G0W0 from r²SCAN, with the vacuum from r²SCAN predicts that the (0001) face of Bi1 O6 Y3 (R-3) (remark: about 0.5 eV more on a face of like energy) has an ionization energy (G0W0) of 4.79 eV and an EA (G0W0) of 0.39 eV. band alignment in G0W0 (on r²SCAN's bands) predicts that the (010) face of beta-lithium orthovanadate has an ionization energy (G0W0) of 8.11 eV and an EA (G0W0) of 1.12 eV.